Calculated properties

With DFT-r2SCAN, we obtain for In-doped Σ11 (113)[1-10] symmetric tilt grain boundary in fcc Rh (solute swapped for a Rh atom 1.3 Å from the plane of the boundary, one per 0.84 nm² of boundary area) (remark: this method missed its lab check) a segregation energy from a substitutional site in bulk Rh (negative if bound) of -0.19 eV.